Formula & Symmetry & Case & Theory & Remark & Isotropic ¹H hyperfine coupling a [MHz] & Axial ¹H hyperfine coupling b (A∥ = a + 2b) [MHz] & Net spin on the atom (in its Voronoi cell) [electrons] \\
\hline
alpha-aluminium oxide & - & complex formed by a hydrogen interstitial and a hydrogen interstitial (Hᵢ–Hᵢ), charge +1, spin 1/2, about C1 symmetry, nucleus: H with 1 O at 1.06 Å and 1 H at 1.14 Å, part of the defect, 1.14 Å from the atom with the most spin & DD-PBE0 on HSE06 geometries & this charge is never the stable one & 39.9 & 48.2 & 0.082 \\
cubic indium sesquioxide & - & complex formed by a hydrogen interstitial and zinc on the indium site (Hᵢ–Zn_In), charge +1, spin 1/2, on the In site with 6 O at a mean 2.19 Å, about C1 symmetry, nucleus: H with 1 O at 0.98 Å, part of the defect, 5.14 Å from the atom with the most spin & hybrid DFT (HSE06) & - & -0.07 & 0.55 & 0.000 \\
orthorhombic disilicon dinitride oxide & Cmc2₁ & complex formed by a hydrogen interstitial and a vacant silicon site (Hᵢ–Va_Si), charge -2, spin 1/2, about C1 symmetry, nucleus: H with 1 O at 1.01 Å, part of the defect, 2.55 Å from the atom with the most spin & PBEsol on HSE06 geometries & - & -0.12 & 2.70 & 0.003 \\
zinc-blende GaAs & F-43m & interstitial H, charge 0, spin 1/2, about C3v symmetry, nucleus: H with 1 Ga at 1.68 Å and 1 As at 1.71 Å, part of the defect, 1.71 Å from the atom with the most spin & r²SCAN on HSE06 geometries & this charge is never the stable one & 11.6 & 16.8 & 0.139 \\
beta-Si3N4 & P63/m & vacancy of N next to interstitial H, charge -3, spin 1/2, on the N site with 3 Si at a mean 1.74 Å, about Cs symmetry, nucleus: H with 1 Si at 1.57 Å, part of the defect, 1.57 Å from the atom with the most spin & r²SCAN on HSE06 geometries & - & -8.30 & 3.13 & 0.013 \\
baddeleyite-type hafnium dioxide & - & complex formed by a hydrogen interstitial and carbon on the oxygen site (Hᵢ–C_O), charge 0, spin 1/2, on the O site with 3 Hf at a mean 2.08 Å, about C1 symmetry, nucleus: H with 1 C at 1.10 Å and 1 Hf at 2.24 Å, part of the defect, 1.1 Å from the atom with the most spin & PBEsol on HSE06 geometries & this charge is never the stable one & -29.1 & -14.7 & 0.060 \\
wurtzite AlN & P63mc & interstitial H next to interstitial N, charge +1, spin 1/2, about C1 symmetry, nucleus: H with 1 N at 1.03 Å, part of the defect, 1.92 Å from the atom with the most spin & r²SCAN on HSE06 geometries & - & -16.4 & 8.92 & 0.011 \\
m-zirconium oxide & - & hydrogen interstitial (Hᵢ), charge 0, spin 1/2, about C1 symmetry, nucleus: H with 1 O at 0.98 Å and 1 Zr at 2.36 Å, part of the defect, 2.36 Å from the atom with the most spin & r²SCAN on HSE06 geometries & this charge is never the stable one & 6.41 & 2.13 & 0.010 \\